First-principles data

At the r²SCAN level, orthorhombic LuAlC (Cmcm, No. 63) shows a density of 7.728 g/cm³, a mean distance to the nearest neighbour of 2.157 Å, a lattice constant a of 3.333 Å, a lattice constant b of 11.29 Å, a lattice constant c of 4.886 Å and a mean distance from the Lu site to its 4 nearest neighbours of 2.407 Å.
At the PBEsol level, tetragonal PbCdSn<sub>2</sub>Se<sub>4</sub> (I4/mmm, No. 139) (constrained to the PbCdSn<sub>2</sub>S<sub>4</sub> lattice) shows a density of states within about 0.2 eV of the Fermi level of 0.102 states/eV per atom.
At the DD-PBE0 level, monoclinic Sc<sub>2</sub>BiSbSe<sub>6</sub> (Cm, No. 8) shows a computed smallest direct gap of 1.393 eV.
According to vdW-DF-C09, cubic Hg<sub>2</sub>CaGe (Fm-3m, No. 225) (remark: doubtful: the cell is unstable against strain in DFT) has an elastic constant C11 of 57.73 GPa, an elastic constant C12 of 62.92 GPa and an elastic constant C44 of -2.24 GPa.
At the HSE06 level, monoclinic VAu<sub>4</sub> (C2/m, No. 12) ((100)-plane biaxial strain: +3%) shows a magnetic moment of 0.00 μB/atom. In the lab, unstrained VAu4 (Ni4Mo type, I4/m) shows a saturation moment per atom of 0.184 μB.
According to HSE06, MnCoF6 (R-3) (remark: not the ground state; doubtful) has a hole mass (harmonic mean over directions) of 6.884 m_e.
According to PBEsol, rhombohedral Fe<sub>2</sub>Co<sub>2</sub>Sn (R-3m, No. 166) has an elastic constant C44 of 64.53 GPa, a Poisson's ratio (Hill average) of 0.330, a longitudinal speed of sound in a polycrystal of 5.455 km/s, a transverse speed of sound in a polycrystal of 2.745 km/s and an elastic Debye temperature of 395.0 K.
At the r²SCAN level, tetragonal V<sub>2</sub>Ru<sub>4</sub>ZnSi (P4/nmm, No. 129) ((100)-plane biaxial strain: +1.5%) shows a lattice constant c of 12.10 Å, a density of 9.366 g/cm³, a mean distance to the nearest neighbour of 2.522 Å, a shortest distance from Zn to its first shell of neighbours of 2.591 Å, a longest distance from Zn to its first shell of neighbours of 2.993 Å and a strain normal to the (100) plane of -1.208 %.